Computed values

Q: What does r2SCAN+rVV10 give for a single Rh atom adsorbed on monolayer hexagonal BN?
A: The nearest-neighbor N distance at the lowest-energy site is 2.12 Å, the z_ad − z_top(clean) at the lowest-energy site is 2.00 Å, the Bader charge in the most favourable adsorption site is 0.12 e and the adatom spin moment magnitude (Hirshfeld) at the preferred adsorption site is 0.94 μ_B.

Q: What does GGA-PBEsol give for a single adatom of Ag at a step of type A (square microfacet) on Re(0001) (remark: the same calculation in r2SCAN+rVV10 missed its lab check on metal adatoms)?
A: The ΔE_ads at the bottom of the step, from the free atom (negative for exothermic adsorption) is -3.538 eV.

Q: What does ωB97M-V with measured sublimation enthalpies give for the reaction Cu(hfac)(cod)(g) + 1/2 N2H4(g) → Cu(s) + Hhfac(g) + cod(g) + 1/2 NHNH(g) (Hhfac: hexafluoroacetylacetone (enol), cod: 1,5-cyclooctadiene, hfac: hexafluoroacetylacetonate) (remark: this method missed its lab check)?
A: The 298 K reaction enthalpy is 0.63 eV.

Task: estimate the RPBE result for nitrogen at an interstitial site paired with the scandium vacancy (N(i)–V(Sc)) in cubic Al3Sc (scandium trialuminide) [No. 221] (remark: not checked against measurements).
Answer: ΔE_f relative to the most stable N site (Al-rich limit set by E_f = 0 for a native defect) 0.00 eV, ΔE_f relative to the most stable N site (Sc-rich limit set by E_f = 0 for a native defect) 2.03 eV and formation energy relative to the most stable N site, at the midpoint of the chemical potential range 0.92 eV

Task: estimate the rev-vdW-DF2 result for interstitial H in the subsurface of ferromagnetic Co(0001) (14.7 H/nm² adlayer (7 per cell), weakest-bound atom placed in its most stable position 2.15 to 4.3 Å beneath the surface, all others adsorbed) (remark: this method missed its lab check on pure metals).
Answer: energy relative to the adsorbed state H* 0.54 eV

Task: estimate the HSE06 on r2SCAN geometries result for a Zn atom (neighbours O at 1.86 and 2.00 Å; H at 1.64 Å; nearest metal Ga at 2.74 Å; 1.59 Å from the defect) at an O vacancy holding one H (charge 0; as H on metal; the missing O was bonded to 2 Ga and 1 Zn; nearest metals Zn at 1.6 Å, Ga at 1.9 Å, Ga at 2.7 Å, Zn at 2.8 Å and Zn at 3.6 Å) in low-density a-InGaZnO4 (ρ = 5.24 g/cm³) (remark: a learned potential made the glass; this form is never the stable one in HSE06).
Answer: s-channel spin population in the atom's projector augmented-wave sphere 0.004 electrons, p-orbital spin population in the atom's PAW sphere 0.039 electrons and on-site d spin population (PAW sphere) 0.018 electrons

Task: estimate the PBEsol on HSE06 geometries result for B on Ga's site next to Mn on Ga's site in wurtzite GaN [P63mc] (charge 0, spin 2, about C1 symmetry, nucleus: Ga with 4 N at 1.93 to 1.96 Å, 3.28 Å from the atom with the most spin) (remark: the isotropic part lacks core polarization).
Answer: isotropic hf interaction constant a of ⁶⁹Ga 18.5 MHz and anisotropic part (A∥ − a_iso)/2 of the ⁶⁹Ga hyperfine interaction 1.12 MHz

Task: estimate the r2SCAN+rVV10//rev-vdW-DF2 result for CHC(C)O adsorbed on RuAl(110) exposing both Al and Ru atoms (remark: the same calculation in rev-vdW-DF2 missed its lab check; the slab's lower magnetic state isn't used).
Answer: ΔE_f (vs. CH4(g), H2O(g), H2(g)) 4.63 eV